DFT results

SrAuP (P6₃/mmc) / DFT-HSE06 / calculated band gap: 0.0 eV